Simulation summary

DFT-PBEsol predicts that tetragonal HfTiGe$_{2}$O$_{8}$ (I$\bar{4}$) (1 + 1 superlattice) has an E$_{onset}$ (α = 10 μm⁻¹) of 2.805 eV, a reflectance R at λ = 589 nm of 19.41 %, a n at 589 nm of 2.575, an extinction coefficient at 589 nm of 0.000, a n at 193 nm of 2.204 and an extinction coefficient at 193 nm of 1.282.
LAK predicts that Rb2Sn2AsBi (P3m1) has an E$_{onset}$ (α = 10 μm⁻¹) of 1.580 eV, a reflectance R at λ = 589 nm of 37.06 %, a n at 589 nm of 3.621, an extinction coefficient at 589 nm of 1.289, a n at 193 nm of 0.839 and an extinction coefficient at 193 nm of 1.400.
DFT-PBEsol gives tetragonal SrCaTi$_{2}$O$_{6}$ (P4/mmm) (2 + 2 superlattice) an E$_{onset}$ (α = 10 μm⁻¹) of 2.726 eV, a reflectance R at λ = 589 nm of 21.33 %, a n at 589 nm of 2.716, an extinction coefficient at 589 nm of 0.002 and a n at 193 nm of 2.067.
DFT-PBEsol gives tetragonal Ga$_{2}$VPO$_{8}$ (P$\bar{4}$) (1 + 1 superlattice) an E$_{onset}$ (α = 10 μm⁻¹) of 3.793 eV, a reflectance R at λ = 589 nm of 8.545 %, a n at 589 nm of 1.826, an extinction coefficient at 589 nm of 0.000, a n at 193 nm of 1.762 and an extinction coefficient at 193 nm of 0.661.
DFT (r2SCAN) predicts that tetragonal scheelite bismuth orthovanadate has an E$_{onset}$ (α = 10 μm⁻¹) of 2.522 eV, a reflectance R at λ = 589 nm of 24.28 %, a n at 589 nm of 2.943, a n at 193 nm of 2.591 and an extinction coefficient at 193 nm of 1.794. In the lab, BiVO4 (phase not stated) shows a refractive index of 2.45 (single crystal, at 670 nm, mean refractive index).
PBE0 gives tetragonal digallium tritelluride (I4$_{1}$md) an E$_{onset}$ (α = 10 μm⁻¹) of 3.408 eV, a reflectance R at λ = 589 nm of 21.73 %, a n at 589 nm of 2.746, an extinction coefficient at 589 nm of 0.000, a n at 193 nm of 2.200 and an extinction coefficient at 193 nm of 2.137.
evGW0@r2SCAN predicts that monoclinic Ba$_{2}$CPNBr$_{2}$ (Cm) has an E$_{onset}$ (α = 10 μm⁻¹) of 4.982 eV, a reflectance R at λ = 589 nm of 9.507 %, a n at 589 nm of 1.892, an extinction coefficient at 589 nm of 0.000, a n at 193 nm of 1.621 and an extinction coefficient at 193 nm of 0.749.
LAK gives cubic cerium disulfide (Fm$\bar{3}$m) an E$_{onset}$ (α = 10 μm⁻¹) of 1.304 eV, a reflectance R at λ = 589 nm of 35.27 %, a n at 589 nm of 2.739, an extinction coefficient at 589 nm of 1.716, a n at 193 nm of 2.763 and an extinction coefficient at 193 nm of 1.381.
DFT-PBEsol predicts that LaYZn2As2O2 (P21/m, no. 11) (2 + 2 superlattice) has an E$_{onset}$ (α = 10 μm⁻¹) of 2.117 eV, a reflectance R at λ = 589 nm of 39.85 %, a n at 589 nm of 4.378, an extinction coefficient at 589 nm of 0.440, a n at 193 nm of 1.361 and an extinction coefficient at 193 nm of 1.946.
hybrid DFT (HSE06) predicts that tetragonal Ga$_{2}$S$_{2}$Te (I4$_{1}$md) has an E$_{onset}$ (α = 10 μm⁻¹) of 3.412 eV, a reflectance R at λ = 589 nm of 18.96 %, a n at 589 nm of 2.542, an extinction coefficient at 589 nm of 0.000, a n at 193 nm of 2.546 and an extinction coefficient at 193 nm of 1.873.
PBE0 gives AlGaTe3 (Imm2) (1 + 1 superlattice) an E$_{onset}$ (α = 10 μm⁻¹) of 3.605 eV, a reflectance R at λ = 589 nm of 19.91 %, a n at 589 nm of 2.611, an extinction coefficient at 589 nm of 0.000, a n at 193 nm of 2.452 and an extinction coefficient at 193 nm of 2.218.
hybrid DFT (HSE06) gives triclinic ordered La$_{2}$Se$_{1.5}$S$_{1.5}$ (P$\bar{1}$) (2 + 2 superlattice) an E$_{onset}$ (α = 10 μm⁻¹) of 2.931 eV, a reflectance R at λ = 589 nm of 25.97 %, a n at 589 nm of 3.076, an extinction coefficient at 589 nm of 0.079, a n at 193 nm of 2.285 and an extinction coefficient at 193 nm of 2.178.